{"compound": "CaFeOS", "space_group": "#36", "system": "under 8 GPa pressure", "method": "PBE0", "net magnetic moment μ [μB/atom]": 0.00}
{"compound": "Zr2CN", "space_group": "#164", "method": "PW91", "mean density of states in a window of roughly ±0.4 eV centred on EF [states/eV per atom]": 0.233}
{"compound": "SrCuP", "space_group": "P63/mmc", "method": "DFT (PBE)", "remark": "doubtful: it includes the strain energy of another functional's geometry", "heat of formation [eV per atom]": -0.83}
{"compound": "cobalt chloride", "system": "isolated sheet, under an in-plane biaxial strain of +3.6%", "method": "r2SCAN meta-GGA", "remark": "without LO-TO splitting", "highest optical phonon frequency at Γ [cm⁻¹]": 245}